Simulation summary

Calculations on monoclinic TiPd2Au3 intermetallic [P21/m, monoclinic] with DFT-r2SCAN yield a DOS at the Fermi level (SOC included) of 0.46 per eV per atom.
With DFT-r2SCAN, we obtain for cubic LaYPtAg intermetallic [F-43m, cubic] a DOS at the Fermi level (SOC included) of 0.67 per eV per atom.
Calculations on HfFeGe [P4/nmm] with DFT-r2SCAN yield a DOS at the Fermi level (SOC included) of 0.48 per eV per atom.
Calculations on tetragonal Zr2TaFe intermetallic [P4mm, tetragonal] with DFT-r2SCAN yield a DOS at the Fermi level (SOC included) of 0.82 per eV per atom and a cohesive energy with SOC of 5.79 eV per atom.